r²SCAN on r²SCAN+rVV10 geometries run on unsupported (010) nanosheet comprising 6 cationic layers of orthorhombic Pca21-HfO2, polar axis [001], 1 added O (peroxo) per side per 26 Å² cell (remark: not checked against measurements) finished: surface energy γ (mean of both faces, relative to the crystal and free O2 at 0 K) = 2.12 J m-2, energy with respect to the bulk monoclinic (P21/c) phase and isolated O2 at 0 K = 643.5 meV per cation, ΔE_bulk of the parent phase relative to the m-phase (P21/c) = 61.7 meV per cation, reaction energy per O added to the bare film as a peroxide from O2 (negative if favourable) = 0.073 eV, absolute vacuum-level difference between the two surfaces = 0.00 eV
r²SCAN on r²SCAN+rVV10 geometries run on free-standing Hf0.5Zr0.5O2 slab (parent phase: monoclinic P21/c, orientation: (111), cation layers: 8), Hf and Zr ordered on alternating planes, unpassivated (remark: not checked against measurements) finished: surface energy γ (mean of both faces) = 1.41 J m-2, E − E(bulk monoclinic P21/c) = 269.2 meV per cation, absolute vacuum-level difference between the two surfaces = 0.02 eV
PBEsol on r²SCAN+rVV10 geometries run on free-standing ZrO2 slab (parent phase: tetragonal P42/nmc, orientation: (112), cation layers: 8), indexed with a = 3.6 Å, b = 3.6 Å, c = 5.2 Å, 1 × (O → NH) per 37 Å² on each surface (remark: not checked against measurements; it may have no barrier to the lower form; only metastable) finished: surface energy γ (mean of both faces, relative to the crystal and free NH3 and H2O at 0 K) = 2.00 J m-2, E − E_ref (ref.: bulk monoclinic P21/c with isolated NH3 and H2O at 0 K) = 655.6 meV per cation, ΔE per O → NH substitution vs. the bare slab (NH3 in, H2O out, negative if favorable) = 0.945 eV